Computed values

[rev-vdW-DF2] HCO adsorbed on the Mo(321) surface precovered with 5.4 × 10^14 I atoms/cm², 1.11 nm² cell: shortest bond from adsorbate C to surface Mo = 2.14 Å, shortest bond from adsorbate O to surface Mo = 2.08 Å, C-H bond length within the adsorbate = 1.10 Å, C-O bond length within the adsorbate = 1.43 Å